First-principles data

1. W₂Al₂S₅O₃ [Imm2, #44]: HSE (remark: doubtful: the cell and its end members may not have kept one structure) enthalpy of mixing ΔH_mix from the Cmmm end members WAlO₄ and WAlS₄ 61.76 meV per atom